Crystal, Symmetry, System, Method, Electron affinity [eV], experimental value
GeSc2Te4, I-4m2, "(100) facet, 5.8 Å thick film", GGA-PBE, 4.2, -
Te8S, C2, "(100) surface, 3.7 Å film", GGA-PBE, 3.6, -
HfS3, P21/m, "ultrathin sheet, number of layers: 1", HSE06@PBE, 4.4, -
In3NP2, P3m1, "(11-20) surface, 3.9 Å film", HSE06+D3(BJ), 3.5, -
matlockite-type BaFI, -, "(100) facet, 13.8 Å thick film", GGA-PBE, 0.8, -
chalcopyrite CdGeP2, I-42d, "(110) surface, 8.1 Å film", r²SCAN, 4.5, "CdGeP2 (chalcopyrite, I-42d): electron affinity = 3.98 eV"
SnSSe, P21/m, "ultrathin sheet, number of layers: 2", DFT-LDA, 5.5, -
Hf2ZrS6, C2/m, "ultrathin sheet, number of layers: 2", PBE0@PBE, 4.6, -